Calculations on O4STe3Zr4 (space group Cm) with r2SCAN+D3(BJ) yield a mean bond length at the Te site for 16-fold coordination of 3.320 angstrom and a mean bond length at the S site for 16-fold coordination of 3.252 angstrom.